Calculated properties

We ran rev-vdW-DF2 on the reaction Ti(N(CH3)2)2Cl2* + H* → Ti(N(CH3)2)2Cl* + HCl* on Si-terminated C54-TiSi2(111) (remark: this method puts whole depositions too far uphill) and found that its reaction energy with each species adsorbed separately is 1.53 eV.
When the reaction [C4H10N]* + Hf(NMe2)4 → NMe2* + [C4H10N]Hf(NMe2)3 (Hf(NMe2)4 = tetrakis(dimethylamido)hafnium) at a full inhibitor layer of butylamine (bound by BuNH2 + OH* → C4H10N* + H2O; 4.2 per nm²), less one molecule per cell, on amorphous HfO2 with 6.7 OH per nm² (1.19 nm² cell) is calculated with ωB97M-V//r2SCAN+rVV10 (remark: not checked against measurements; in the adsorbed product the ligand only bridges to the surface; one patch of a glass that a learned potential made), the reaction energy to the adsorbed products, relative to the separated reactants is -0.97 eV.
When the bond-breaking step that turns adsorbed CH$_3$CH$_2$CH$_2$CH$_2$ into adsorbed CH$_3$CH$_2$CH$_2$CH plus hydrogen adatom on Al/Sc-terminated Al$_3$Sc(111) is calculated with RPBE//rev-vdW-DF2 (remark: not checked against measurements), the reaction energy with each species adsorbed separately is -0.16 eV.
When the etch step (*Si)SiCl3 + HCl(g) → *SiH + SiCl4(g) (HCl breaking the last Si-Si back bond; once the site has reacted with 2 Cl2; Ge in place of one of the site's Si neighbours) on Si(100) 2×1 with both atoms of every dimer bearing one Cl (surface area of 1.18 nm² per cell) is calculated with HSE06-D3(BJ)//r2SCAN+rVV10 (remark: not checked against measurements; includes the strain of a crowded layer; other bonds change too), the net reaction energy including product desorption, relative to the separated reactants is -2.64 eV, the ΔE$_{rxn}$ (separated reactants → adsorbed products, before desorption) is -3.05 eV and the desorption energy of the gaseous reaction product is 0.41 eV.
We ran r2SCAN+rVV10//rev-vdW-DF2 on the CH$_2$CHCHO + O → CH$_2$CHCO + OH reaction with all species adsorbed on Rh(111) (remark: not checked against measurements; the slab's lower magnetic state isn't used) and found that its reaction energy with each species adsorbed separately is 0.01 eV.
We ran rev-vdW-DF2 on the Al(CH$_3$)I$_2$* → AlI$_2$* + CH$_3$* reaction on aluminum-terminated γ-TiAl(110) (remark: this method puts whole depositions too far uphill) and found that its reaction energy with each species adsorbed separately is 0.18 eV.
When the dissociation of adsorbed Cp into adsorbed cyclo[CCHCHCHCH] and an adsorbed H atom on Mo(321) is calculated with rev-vdW-DF2 (remark: not checked against measurements), the reaction energy with each species adsorbed separately is -0.28 eV.
We ran rev-vdW-DF2 on the reaction [CH3][N]1[Si]2[N]([CH3])[C]12[CH3]* → cyclo[C(CH3)(NCH3)N(CH3)Si]* on Ir(111) (remark: not checked against measurements) and found that its reaction energy with each species adsorbed separately is 0.51 eV.
When dissociation of adsorbed CH$_3$C(O)CC(CH$_3$)O into CH$_3$CCC(CH$_3$)O* and O* on Al-terminated RuAl(100) is calculated with RPBE//rev-vdW-DF2 (remark: not checked against measurements), the reaction energy with each species adsorbed separately is 0.49 eV.
When the reaction Ru(tmm)(CO)3 → C7H5O3Ru* + H* (by C-H scission; Ru(tmm)(CO)3 = tricarbonyl(trimethylenemethane)ruthenium) at a full inhibitor layer of trimethoxy(propyl)silane (bound by Si(nPr)(OMe)3 → SiC6H15O3* + ½ H2; 1.9 per nm²) on bare Ru(0001) surface (A = 1.57 nm² per cell) is calculated with optB88-vdW//r2SCAN+rVV10 (remark: not checked against measurements; the inhibitors move aside, over an unknown barrier), the reaction energy to the adsorbed products, relative to the separated reactants is -0.25 eV.
We ran PBE0-D3(BJ) on r2SCAN+rVV10 geometries on the reaction Si-N + HF → Si-F + H-N of one molecule with one Si-N bond in Si$_{52}$N$_{56}$H$_{16}$ supercell representing Si-rich amorphous SiN:H with 13 at% H (at one 1.79 Å bond picked for a low product, with the attacked Si bonded to 3 N and 1 Si, and the leaving N to 3 Si at angles of 111° and 128° to the bond) (remark: the same calculation in r2SCAN+rVV10 missed its lab check on reaction energies; the glass is a bond-switching model) and found that its energy of reaction from the separated gas molecule and glass, negative when energetically favored is -1.83 eV.
When dissociation of adsorbed SiCl$_3$ into SiCl$_2$* and Cl* on Si-terminated NbSi$_2$(10$\bar{1}$2) is calculated with RPBE//rev-vdW-DF2 (remark: not checked against measurements), the reaction energy with each species adsorbed separately is -0.44 eV.
We ran RPBE//r2SCAN+rVV10 on the etch step (*Ge)SiH3 → *GeH + SiH2(g) (SiH2 leaving; once the site has reacted with 2 H2) on (100)-oriented Si$_{0.5}$Ge$_{0.5}$ with a 2×1 surface whose dimer atoms each carry one H (1.22 nm² cell, at the silicon atom that initially has bonds of 1.48, 1.48 and 1.49 Å to hydrogen and 2.39 Å to germanium and loses the 1.48 and 2.39 Å bonds) (remark: r2SCAN+rVV10 missed its lab check on desorption; may include the relief of strain in an etched pit; one random arrangement of the alloy) and found that its reaction energy (products separated) is 2.22 eV.
We ran r2SCAN+rVV10//rev-vdW-DF2 on SiH$_3$N(C(CH$_3$)(NCH$_3$))(CH$_3$)* → SiH$_2$N(C(CH$_3$)(NCH$_3$))(CH$_3$)* + H* on the Ru/Si-terminated (110) surface of CsCl-type RuSi (remark: not checked against measurements) and found that its reaction energy with each species adsorbed separately is -0.18 eV.
When the reaction O-AlMe2* → O-Al(CH2)* + CH4 (hydrogen transfer between ligands; following O-H* + AlMe3 → O-AlMe2* + CH4; the grafted Al is bonded to one O and one OH of the surface) on hydroxylated α-Al$_2$O$_3$ substrate, (0001) face, bridging OH site density 15.3 nm⁻² (A = 1.37 nm² per surface cell) is calculated with RPBE//r2SCAN+rVV10 (remark: not checked against measurements), the overall reaction energy, products separated is 1.59 eV, the ΔE(ads. products), pre-desorption reaction energy is 1.68 eV and the energy cost of desorbing the gaseous product from the surface is -0.09 eV.
We ran rev-vdW-DF2//r2SCAN+rVV10 on the reaction HfCp(NMe2)3 → C11H22HfN3* + H* (by C-H scission; HfCp(NMe2)3 = (cyclopentadienyl)tris(dimethylamido)hafnium) on bare W(110) surface (A = 1.13 nm² per cell) (remark: not checked against measurements) and found that its reaction energy to the adsorbed products, relative to the separated reactants is -3.69 eV.
When the reaction Si-C + H2O → Si-OH + H-C of one molecule with one Si-C bond in a-SiC:H (42 at.% H, Si$_{40}$C$_{44}$H$_{60}$) (at a representative 1.88 Å Si–C bond, with the attacked Si coordinated by 4 C, and the leaving C by 2 H and 2 Si at 107°, 108° and 111° to that bond) is calculated with rev-vdW-DF2 on r2SCAN+rVV10 geometries (remark: the same calculation in r2SCAN+rVV10 missed its lab check on reaction energies; the glass is a bond-switching model), the energy of reaction from the separated gas molecule and glass, negative when energetically favored is 0.60 eV.
We ran PBE0-D3(BJ) on r2SCAN+rVV10 geometries on the reaction Si-O + H2 → Si-H + H-O of one molecule with one Si-O bond in FSG dielectric (SiOF) with [F] = 7 at.% (Si$_{36}$F$_8$O$_{68}$) (attack at the Si of one SiO4 unit, 1.62 Å bond taken as typical, leaving O shared by 2 Si with a bridging angle of 142°) (remark: the same calculation in r2SCAN+rVV10 missed its lab check on reaction energies; the glass is a bond-switching model) and found that its energy of reaction from the separated gas molecule and glass, negative when energetically favored is 1.06 eV.
We ran RPBE//rev-vdW-DF2 on the reaction CHCHCHCHC* → CCHCHCHC* + H* on Ni/Si-terminated NiSi(010) (axes b < a < c) (remark: not checked against measurements; the surface itself rearranges) and found that its reaction energy with each species adsorbed separately is 0.84 eV.
When CCCHO* dissociation to CHCC* + O* at the (111) surface of copper is calculated with optB88-vdW//rev-vdW-DF2 (remark: not checked against measurements), the reaction energy with each species adsorbed separately is 0.79 eV.
When the reaction Cu(vtms)* → Cu* + vtms* on Al-terminated θ-CuAl2(001) (vtms: vinyltrimethylsilane, SiC5H12) is calculated with RPBE//rev-vdW-DF2 (remark: this method puts whole depositions too far uphill; the surface itself rearranges), the reaction energy with each species adsorbed separately is -0.02 eV.
We ran rev-vdW-DF2 on the reaction MoO(NH)Cl3* → MoO(NH)Cl2* + Cl* on Mo/N-terminated β-Mo2N(001) (remark: this method puts whole depositions too far uphill) and found that its reaction energy with each species adsorbed separately is -0.94 eV.
When the reaction [C4H10O3P]* + Ru(PhEt)(Et-chd) → [C4H10O3P]Ru(PhEt)* + Et-chd (Ru(PhEt)(Et-chd) = (1-ethyl-1,4-cyclohexadiene)(ethylbenzene)ruthenium) at a full inhibitor layer of butylphosphonic acid (bound by BuPO3H2 + OH* → PC4H10O3* + H2O; 0.7 per nm²) on methylated amorphous SiO$_2$ as a model for SiOCH, with 2.8 Si–CH$_3$ nm⁻² and 1.4 OH nm⁻² (A = 1.45 nm² per cell) is calculated with HSE06-D3(BJ)//r2SCAN+rVV10 (remark: not checked against measurements; one patch of a glass that a learned potential made; the slab may have a lower form), the energy of the separated products relative to the separated reactants is 2.45 eV.
We ran r2SCAN+rVV10//rev-vdW-DF2 on the surface reaction cyclo[C(CCH)CCHCHCH](ads) → cyclo[C(CC)CCHCHCH](ads) + H(ads) on IrAl(110) with mixed Al/Ir termination (remark: not checked against measurements) and found that its reaction energy with each species adsorbed separately is 0.30 eV.